r²SCAN+rVV10//rev-vdW-DF2 gives the surface step CH3OH* + O* → CH3O* + OH* on an Ru(0001) slab carrying 11.8 preadsorbed O atoms per nm² (1.02 nm² of surface per periodic cell) (remark: not checked against measurements) a Δ_rE for separately adsorbed species of 0.01 eV.
DFT (r2SCAN) gives a Ga atom (bonded to 4 O; 3.95 Å from the defect) at an O vacancy (charge 0; the missing O was bonded to 2 In, 1 Ga and 1 Zn; nearest metals In at 1.8 Å, Zn at 1.9 Å, Ga at 2.2 Å, In at 2.7 Å and Zn at 3.2 Å) in amorphous InGaZnO4 (remark: not checked against measurements; a learned potential made the glass; with the core hole its sign may differ) a Ga 1s binding energy shift in the initial-state approximation, relative to the Ga mean in the pristine film of -0.17 eV and a Ga 1s BE shift (initial state only, same atom, defective minus pristine) of -0.08 eV.
PBEsol on rescaled r²SCAN geometries predicts that a free-standing 1.28 nm diameter [010] nanowire of orthorhombic nickel monosilicide (Pnma) (modeled as a periodic Ni18Si18 cell of 36 atoms) (remark: this method missed its lab check on elements' work functions) has a workfunction ϕ of 4.62 eV.
r²SCAN + T-matrix and Boltzmann transport predicts that a substitutional bromine impurity at the arsenic site in ZB gallium(III) arsenide (q = +2, without phonon-carrier scattering) (remark: this method missed its lab check on dopants that give free carriers; the defect's scattering is probably a little low) has a threshold defect concentration (10% decrease in lattice thermal conductivity κ_lat, 300 K) of 1.1e+19 per cm³ and a threshold defect concentration (50% decrease in lattice thermal conductivity κ_lat, 300 K) of 1.5e+20 per cm³.
DFT (r2SCAN) predicts that the P(C)–V(Si) complex in 4H-silicon carbide (minimum-energy configuration at every charge state) (remark: not checked against measurements) has an algebraically smallest eigenvalue of P_ij, the elastic dipole tensor, in the -3 charge state with E_F at the valence-band edge (positive if the crystal expands) of 13.0 eV, an intermediate principal component of the defect elastic dipole in charge state -3, Fermi energy at the valence-band maximum, positive for a defect that expands the host of 14.7 eV and a largest principal value of the elastic dipole tensor in charge state -3 with the Fermi level at the VBM (positive for lattice expansion) of 14.7 eV.
LC-ωPBE predicts that a near-interface Ge DB (three O back bonds) in nitrided GeO2 on Ge(001) (5.1 Å into the amorphous GeO2 from interface 1, total charge 0, reaction: Ge• + H2 → Ge-H + H) (remark: one path at one site in one model; the end was held apart, and is no minimum; not checked against measurements) has a reaction energy, ΔE of 0.83 eV.
ωB97M-V//ωB97X-D3(BJ) gives gaseous O2CH (name: the neutral radical of the formato ligand) an O(2p) character of the attached electron's orbital at the anion's equilibrium geometry of 84 %, a H(1s) character of the attached electron's orbital at the anion's equilibrium geometry of 13 % and an rms radius of the anion orbital holding the extra electron after geometry relaxation of 1.3 Å.
r²SCAN+rVV10 predicts that the reaction H2 → H* + H* (on the surface's metal atoms) on TiN(100) (clean surface) (cell footprint 1.16 nm²) (remark: not checked against measurements) has a reaction energy to the adsorbed products, relative to the separated reactants of 0.34 eV.
r²SCAN on r²SCAN+rVV10 geometries gives a Cl atom (in Cl3Hf; bonded to Hf; one of 3 alike) of the adsorbed product of the step O-H* + HfCl4 → O-HfCl3* + HCl on (0001) face of low quartz (α-SiO2), terminated by geminal silanols at 9.7 per nm² (adsorption density 0.70 nm⁻²) (remark: the product may have lower forms) a Bader charge on Cl in the ground state of -0.61 e, a Bader charge of Cl with the core hole (hole charge included) of 0.11 e, a number of electrons gained by the adsorbate on core-hole formation from Bader analysis, which overestimates the charge transfer of 0.14 and a peak-to-peak variation of the initial-state chlorine 2p3/2 shift among like atoms of 0.31 eV.
a mean-field microkinetic model on rev-vdW-DF2 (worse than guessing on published processes) gives thermal ALD of Mo on Mo(110) from Mo(PhMe)2, then O3, then H2 (doses: 10 Pa for 2 s then 100 Pa for 10 s then 100 Pa for 10 s, with 5 s purges) (remark: this model missed its lab check; depends on steps whose barriers are unknown; the model has no sink for the precursor's carbon, so any that stays limits growth; saturation is unsure, as dense layers rebuild the surface; self-limited growth, with solid MoO2 favoured) a net Mo growth per cycle at 300 °C of 1.1 atoms/nm².
r²SCAN+rVV10 predicts that the reaction [C11H19O2]* + MoCl5 → Cl* + [C11H19O2]MoCl4 at a full inhibitor layer of 2,2,6,6-tetramethyl-3,5-heptanedione (enol) (bound by Hthd + NH2* → C11H19O2* + NH3; 1.7 per nm²), less one molecule per cell, on amorphous Si3N4 with 4.3 NH2 and 4.3 NH per nm² (1.16 nm² cell) (remark: not checked against measurements; a higher saddle may lie on the way; from a constrained structure, not a true saddle; its edge-sharing tetrahedra may be unusually reactive; one patch of a glass that a learned potential made; the adsorbed precursor is ionized, so this holds only at about one per cell; the reference layer relaxed to a lower form; the slab has a lower form) has an activation barrier relative to the adsorbed state of 3.65 eV.
ωB97M-V//r²SCAN+rVV10 predicts that the etch step (*Ge)(*GeCl)(*Si)SiCl + Cl2(g) → (*Ge)(*GeCl)SiCl2 + *SiCl (Cl2 breaking the Si-Si back bond) on Si0.5Ge0.5(100)-(2×1), with one Cl on each dimer atom (1.22 nm² cell) (remark: not checked against measurements; one random arrangement of the alloy) has an energy of adsorption before the reaction step (negative if bound) of -0.19 eV and an E(product) − E(separated reactants) of -1.97 eV.
PBE0-D3(BJ)//ωB97X-D3(BJ) gives the gas-phase dissociative ionization e⁻ + WOCl4(NHMe2) → WOCl3(NHMe2)⁺ + Cl + 2 e⁻ (remark: not checked against measurements) a thermodynamic threshold energy at 0 K of 9.89 eV.
DFT (r2SCAN) gives a substitutional nitrogen impurity (N_O) in an amorphous oxide of In and Ga in the atomic ratio 3:1 (avg. over sites) (remark: a learned potential made the glass; not checked against measurements, and a related check on crystals missed) a charge-state transition level (+/-) referenced to the VBM of 0.95 eV.
r²SCAN-D4//ωB97X-D3(BJ) predicts that the gas-phase dissociative ionization e⁻ + AlCl2(OiPr) → AlCl2 + OiPr⁺ (rearranged) + 2 e⁻ (remark: not checked against measurements) has a thermodynamic threshold energy at 0 K of 10.31 eV.
LAK on r²SCAN geometries predicts that an O atom (bonded to 2 Ga and 2 Zn; 2.63 Å from the defect) at an O vacancy (charge 0; the missing O was bonded to 3 Ga; nearest metals Ga at 1.6 Å, Ga at 1.7 Å, Ga at 2.4 Å, Ga at 2.8 Å and Zn at 3.1 Å) in amorphous Ga-Zn oxide (Ga:Zn = 2:1) (remark: such values missed their lab check; a learned potential made the glass; includes a lasting rearrangement of the glass) has a nuclear quadrupole coupling constant C_Q of ¹⁷O of 3.14 MHz.